Simulation summary

Calculations on the (010) surface of TiIr2 (Cmmm) (11.8 Å film) with TM yield a WF of 5.03 eV.
Calculations on Zr2InN(001) (Cmcm) (9.2 Å slab) with r2SCAN+SOC yield a WF of 3.45 eV.
Calculations on Ti2PBi(11-20) (P6_3/mmc) (7.3 Å slab) with r2SCAN+SOC yield a WF of 4.22 eV.
Calculations on Mg3Ga(0001) (R-3m) (9.9 Å slab) with r²SCAN (remark: doubtful: the k-mesh, or the interpolation on it, may be too coarse) yield a WF of 3.70 eV.
With PBEsol, we obtain for Sc2Zr2Ag(110) (I4/mmm) (9.0 Å slab) a WF of 3.52 eV.
Calculations on a (11-20) thin film of CaPtAl2 (≈9-Å-thick layer with the outermost Al substituted by Ga, indices in the ordered crystal's lattice basis) with HISS yield a WF of 3.95 eV.
Calculations on HfZrSbAs(11-20) (P-3m1) (3.9 Å slab) with HSE06 yield a WF of 4.57 eV.
Calculations on V2MoO6(001) (P4_2/mnm) (8.2 Å slab) with r²SCAN yield a WF of 4.29 eV.
With HISS, we obtain for Mg3Ru(100) (I4/mmm) (4.1 Å slab) a WF of 3.16 eV.
Calculations on TiWB2(010) (Pmc2_1) (13.4 Å slab) with MS-PBEl yield a WF of 4.38 eV.
With PBEsol, we obtain for the (010) surface of Zr2Ta3Ge4 (P21/c) (13.9 Å film) a WF of 3.71 eV.
Calculations on the (11-20) surface of PtPdNi2 (R3m) (4.0 Å film) with r²SCAN yield a WF of 4.59 eV.